First-principles data

isoferroplatinum (FePt3) | TPSS (remark: not the ground state) | net moment 1.09 μB per atom [lab value: FePt3 (disordered, Fm-3m): saturation moment per atom = 1 μB (disordered by plastic deformation, 24.9 at.% Fe)]
LaBiTiAlO6 [R3] | HSE06 hybrid DFT | net moment 0.10 μB per atom
1T-vanadium diselenide | HSE06 hybrid DFT | net moment 0.34 μB per atom
nickel metasilicate [R-3], -1.5% [0001] uniaxial strain | PBEsol+U | net moment 0.40 μB per atom
ErFe2Si2 [I4/mmm], +1% biaxial strain in the (001) plane | WC | net moment 0.62 μB per atom
PtNO2F6 [Cmmm], at p = 1.5 GPa | r2SCAN meta-GGA | net moment 0.10 μB per atom
Co3Rh [Pm-3m], cell parameters taken from Ir3Rh | LDA (VWN) | net moment 1.62 μB per atom
vanadium ditelluride [P-6m2], -1% biaxial strain parallel to (0001) | optB88-vdW+U | net moment 0.44 μB per atom
NbCo5 [Cmmm] | HSE12s (remark: doubtful: the cell isn't fully relaxed) | net moment 1.58 μB per atom
Mn2As [P4/nmm], on the lattice of Mn2Sb | MS-B86bl | net moment 2.59 μB per atom
NiSnO2 [P6_3/mmc] | GGA-PBEsol (remark: not the ground state) | net moment 0.28 μB per atom
nickel phosphorus triselenide [C2/m], +3.6% biaxial strain parallel to (001) | HSE06 hybrid DFT (remark: not the ground state) | net moment 0.40 μB per atom
alpha-oxygen, at p = 1.5 GPa | r2SCAN meta-GGA | net moment 1.00 μB per atom
NaScMnCl6 [P312] | r2SCAN+rVV10 | net moment 0.56 μB per atom
Fe3As2 [P-3m1] | HSE06 hybrid DFT (remark: doubtful: the cell isn't fully relaxed) | net moment 2.03 μB per atom
ZnFeP2O7 [P1] | HISS | net moment 0.36 μB per atom